Calculated properties

Compound & Symmetry & Case & Method & G0W0 avg. electron mass m* [m_e] \\
\hline
hexagonal KNbS$_2$ & P-6m2, #187 & - & G0W0 from r2SCAN, with spin-orbit coupling where it matters, averaged at 300 K, over all directions & 0.90 \\
cubic PdSiS & P2$_1$3, #198 & - & G0W0 from r2SCAN, with spin-orbit coupling where it matters, averaged at 300 K, over all directions & 1.53 \\
rhombohedral PdPt$_3$Si$_4$S$_4$ & R3, #146 & start: r²SCAN, carriers: electrons & G0W0 from r2SCAN, with spin-orbit coupling where it matters, averaged at 300 K, over all directions & 1.53 \\
monoclinic Zn$_3$Be$_2$S$_5$ & Cm, #8 & start: r²SCAN, carriers: electrons & G0W0 from r2SCAN, with spin-orbit coupling where it matters, averaged at 300 K, over all directions & 0.41 \\
trigonal KNaNb$_2$Se$_4$ & P-3m1, #164 & start: r²SCAN, carriers: electrons & G0W0 from r2SCAN, with spin-orbit coupling where it matters, averaged at 300 K, over all directions & 0.73 \\
orthorhombic V$_2$O$_5$ & Ama2, #40 & - & G0W0 from r2SCAN, with spin-orbit coupling where it matters, averaged at 300 K, over all directions & 1.14 \\
tetragonal Ag$_2$Hg$_5$GeS$_8$ & I-4m2, #119 & start: r²SCAN, carriers: electrons & G0W0 from r2SCAN, with spin-orbit coupling where it matters, averaged at 300 K, over all directions & 0.14 \\
rhombohedral PtSiS & R3, #146 & start: r²SCAN, carriers: electrons & G0W0 from r2SCAN, with spin-orbit coupling where it matters, averaged at 300 K, over all directions & 0.67 \\
trigonal TlSc$_2$PS$_2$ & P-3m1, #164 & start: r²SCAN, carriers: electrons & G0W0 from r2SCAN, with spin-orbit coupling where it matters, averaged at 300 K, over all directions & 0.38 \\
rhombohedral MgZn$_3$GaAsSe$_4$ & R3m, #160 & start: r²SCAN, carriers: electrons & G0W0 from r2SCAN, with spin-orbit coupling where it matters, averaged at 300 K, over all directions & 0.13 \\